PET-OMat-S (machine-learned potential) gives MnSnTi2 (Fm-3m) (remark: without LO-TO splitting) a highest optical phonon frequency at Γ of 241 1/cm.